Simulation summary

r²SCAN predicts that CdNi<sub>2</sub>Pr<sub>2</sub> (P4/mbm, No. 127) has an average net Bader charge per Pr atom of 1.30 e, an average net Bader charge per Ni atom of -0.98 e and an average net Bader charge per Cd atom of -0.63 e.

r2SCAN+rVV10 predicts that I<sub>6</sub>Na<sub>2</sub>U (R-3, No. 148) has an average net Bader charge per Na atom of 0.86 e, an average net Bader charge per U atom of 2.00 e and an average net Bader charge per I atom of -0.62 e.

r2SCAN+rVV10 gives AuI<sub>5</sub>K<sub>6</sub> (C2/m, No. 12) an average net Bader charge per K atom of 0.82 e, an average net Bader charge per Au atom of -0.82 e and an average net Bader charge per I atom of -0.82 e.

r²SCAN predicts that B<sub>2</sub>Fe<sub>5</sub> (Cmmm, No. 65) has an average net Bader charge per Fe atom of 0.22 e and an average net Bader charge per B atom of -0.56 e.

r²SCAN predicts that PSeU (P4/nmm, No. 129) has an average net Bader charge per U atom of 1.80 e, an average net Bader charge per P atom of -0.70 e and an average net Bader charge per Se atom of -1.10 e.

r²SCAN gives GeIrLaP (P4/nmm, No. 129) an average net Bader charge per La atom of 1.71 e, an average net Bader charge per Ir atom of -0.82 e, an average net Bader charge per Ge atom of 0.44 e and an average net Bader charge per P atom of -1.34 e.

r²SCAN gives orthorhombic FeDyB4 (Pbam, No. 55) an average net Bader charge per Dy atom of 1.68 e, an average net Bader charge per Fe atom of 0.48 e and an average net Bader charge per B atom of -0.54 e.

r2SCAN+rVV10 gives Au<sub>2</sub>Rb<sub>2</sub>Te<sub>4</sub>U (C2/m, No. 12) an average net Bader charge per Rb atom of 0.80 e, an average net Bader charge per Au atom of -0.49 e, an average net Bader charge per U atom of 1.76 e and an average net Bader charge per Te atom of -0.59 e.

r²SCAN predicts that N<sub>2</sub>SnTi<sub>3</sub> (P6<sub>3</sub>/mmc, No. 194) has an average net Bader charge per Ti atom of 1.56 e, an average net Bader charge per Sn atom of -0.93 e and an average net Bader charge per N atom of -1.88 e.

r²SCAN gives LaEuIr2B2N2 (P4mm) an average net Bader charge per La atom of 1.82 e, an average net Bader charge per Eu atom of 1.59 e, an average net Bader charge per Ir atom of -0.64 e, an average net Bader charge per B atom of 0.93 e and an average net Bader charge per N atom of -1.99 e.

r²SCAN predicts that VAlB (Cmcm) has an average net Bader charge per V atom of 0.84 e, an average net Bader charge per Al atom of 0.52 e and an average net Bader charge per B atom of -1.36 e.

r2SCAN+rVV10 gives SnIrTe4 (C2/m) an average net Bader charge per Sn atom of 0.73 e, an average net Bader charge per Ir atom of -0.33 e and an average net Bader charge per Te atom of -0.10 e.

r2SCAN+rVV10 predicts that CrS<sub>3</sub>Sb (Pnma, No. 62) has an average net Bader charge per Cr atom of 1.40 e, an average net Bader charge per Sb atom of 1.28 e and an average net Bader charge per S atom of -0.90 e.

r²SCAN predicts that Ca3Ni4As4 (Immm) has an average net Bader charge per Ca atom of 1.41 e, an average net Bader charge per Ni atom of -0.20 e and an average net Bader charge per As atom of -0.85 e.

r²SCAN predicts that WSi (P213) has an average net Bader charge per W atom of 0.26 e and an average net Bader charge per Si atom of -0.26 e.

r²SCAN predicts that ordered Hf<sub>0.5</sub>Ti<sub>0.5</sub>Fe<sub>2</sub> (P-3m1, No. 164) has an average net Bader charge per Hf atom of 1.32 e, an average net Bader charge per Ti atom of 1.26 e and an average net Bader charge per Fe atom of -0.65 e.